DFT results

BeCd3S2Te2 [R3m]; PET-OMat-S (machine-learned potential) (remark: without LO-TO splitting); ω_max(Γ): 563 cm^-1